{"formula": "(100) RhNi surface", "sg": "I4₁/amd", "case": "9.0 Å thick film", "xc": "PBEsol", "surface energy γ [J/m²]": 2.77}
{"formula": "Ti₂N₂S", "sg": "P6₃/mmc", "case": "P_S, site fraction 1/6", "xc": "r2SCAN", "cell length a [Å]": 3.385, "c lattice constant [Å]": 12.19, "mean dopant-site bond length (CN = 12) [Å]": 2.815, "change in average atomic volume [%]": 0.172}
{"formula": "(101) Sc₃Ir₂Ni surface", "sg": "P4/mmm", "case": "6.0 Å thick film", "xc": "PBEsol", "surface energy γ [J/m²]": 2.12}
{"formula": "Pd₅Au₂Zn₂", "sg": "C2/m", "case": "V_Zn⁰, pure-element reservoirs, 36-atom supercell", "xc": "PBEsol", "E_f [eV]": 2.30}
{"formula": "InGaAl6P4As4", "sg": "Imm2", "xc": "r2SCAN", "ΔEf [eV/atom]": -0.61}
{"formula": "Sc₆As₂Te₃Se", "sg": "C2/m", "case": "V_Sc⁰ (next to 1 As, 2 Se and 3 Te), 36-atom simulation cell", "xc": "r2SCAN", "average outward displacement of the defect's nearest neighbors [Å]": 0.008, "largest displacement of a host atom [Å]": 0.098}
{"formula": "SnGeSSe₃", "sg": "P3m1", "xc": "B3PW91", "calculated maximum gap around the Fermi energy [eV]": 1.042, "calculated energy separation between the highest filled and lowest empty states [eV]": 1.042}
{"formula": "(110) AgZn₄ surface", "sg": "I4/m", "case": "4.3 Å thick film", "xc": "HSE06", "remark": "doubtful: it includes the strain energy of another functional's geometry", "surface energy γ [J/m²]": 0.97}